DFT results

* TiV2C3 (C2/m), (131) surface: r2SCAN surface energy 1.47 J/m2
* CaZr2N3 (P-3m1), (10-13) surface: r2SCAN surface energy 1.53 J/m2
* In3S4 (Fd-3m), (210) surface: r2SCAN+rVV10 surface energy 0.28 J/m2
* tetragonal InMg<sub>4</sub>LiSi(101) surface (P4/mmm): r2SCAN surface energy 0.60 J/m2
* Mo2Tc (P42/mmc), (110) surface: r2SCAN+rVV10 surface energy 3.57 J/m2
* orthorhombic CaTiO3 (Pnma), (120) surface: r2SCAN surface energy 1.26 J/m2
* cubic AuLiSb(110) surface (F-43m): r2SCAN surface energy 0.65 J/m2
* tetragonal Bi<sub>2</sub>Ba<sub>2</sub>KO<sub>7</sub>(100) surface (I4/mmm): r2SCAN surface energy 0.68 J/m2
* orthorhombic ordered Sn<sub>0.5</sub>Ge<sub>0.5</sub>O<sub>2</sub>(110) surface (Cmmm): r2SCAN surface energy 1.29 J/m2
* orthorhombic ZrLa<sub>2</sub>Se<sub>5</sub>(011) surface (Pnma): r2SCAN+rVV10 surface energy 0.68 J/m2
* TaRe5Te8 (P1), (110) surface: r2SCAN+rVV10 surface energy 0.51 J/m2
* rhombohedral Sn<sub>6</sub>Zn<sub>7</sub>K<sub>4</sub>Sb<sub>10</sub>(11-20) surface (R3c), alternate slab termination: r2SCAN (remark: may be polar) surface energy 0.43 J/m2
* orthorhombic AlNaAs<sub>4</sub>(001) surface (Pnma): r2SCAN+rVV10 (remark: may be polar) surface energy 0.72 J/m2
* rhombohedral Mg<sub>3</sub>K<sub>6</sub>As<sub>4</sub>S<sub>13</sub>(10-11) surface (R3c): r2SCAN surface energy 0.39 J/m2
* rhombohedral PrTlTe<sub>2</sub>(10-14) surface (R-3m): r2SCAN+rVV10 surface energy 0.41 J/m2
* orthorhombic Ir<sub>3</sub>AgO<sub>8</sub>(100) surface (Cmmm): r2SCAN surface energy 0.99 J/m2
* cubic iron diselenide(111) surface, spin-unpolarized: r2SCAN surface energy 1.20 J/m2
* cubic InRh<sub>2</sub>Sc(111) surface (Fm-3m): r2SCAN surface energy 2.00 J/m2
* orthorhombic Ga<sub>2</sub>Ca<sub>5</sub>Sb<sub>6</sub>(010) surface (Pbam): r2SCAN surface energy 0.63 J/m2
* Au6SnGe3Si6P12 (R3m), (10-11) surface: r2SCAN (remark: may be polar) surface energy 0.87 J/m2
* triclinic NOB<sub>2</sub>F<sub>7</sub>(1-10) surface (P1): r2SCAN+rVV10 surface energy 0.15 J/m2
* trigonal BeCaO<sub>2</sub>(01-11) surface (P3<sub>1</sub>21): r2SCAN surface energy 1.42 J/m2
* cubic Pd<sub>6</sub>ZrLu(110) surface (Fm-3m): r2SCAN surface energy 1.90 J/m2
* monoclinic AlFePrNaO<sub>6</sub>(11-1) surface (P2<sub>1</sub>/m): r2SCAN (remark: may be polar) surface energy 1.23 J/m2
* tetragonal LaAlO<sub>3</sub> (lanthanum aluminum oxide) (I4/mcm), (310) face: r2SCAN surface energy 1.57 J/m2
* monoclinic Cd<sub>3</sub>Se<sub>2</sub>S(13-3) surface (Cc): r2SCAN+rVV10 surface energy 0.51 J/m2
* orthorhombic Ag<sub>2</sub>BaSe<sub>2</sub>(111) surface (Pnma): r2SCAN+rVV10 surface energy 0.69 J/m2
* monoclinic Sn<sub>4</sub>GaInK<sub>2</sub>(100) surface (P2<sub>1</sub>): r2SCAN+rVV10 surface energy 0.55 J/m2
* hexagonal Zn<sub>6</sub>Nd<sub>2</sub>Ge<sub>3</sub>(11-21) surface (P-62m): r2SCAN surface energy 1.00 J/m2
* trigonal Ta<sub>6</sub>Mg<sub>3</sub>O<sub>11</sub>(10-10) surface (P-3m1): r2SCAN surface energy 1.76 J/m2
* Sc5GeTe4 (I4/m), (001) surface: r2SCAN surface energy 0.44 J/m2
* monoclinic Sc<sub>2</sub>Si<sub>2</sub>O<sub>7</sub> (scandium pyrosilicate) (P2<sub>1</sub>/c), (011) face: r2SCAN+rVV10 surface energy 1.43 J/m2